First-principles data

crystal	system	theory	remark	Ga 2p binding energy shift with respect to the same atom without the defect [eV]
SiO2/GaN stack with interfaces on the polar GaN faces	Ga atom (bonded to 3 N at 1.93 to 1.95 Å; 1.9 Å from the defect's centre; 5.9 Å into the GaN from the interface at the Ga face (0001) of GaN) at an N vacancy (charge +1; 5.9 Å into the GaN from the interface at the N face (000-1) of GaN) in a stack	HSE06 ΔSCF	atoms' shifts narrowly missed their lab check; one small model of the interface	0.63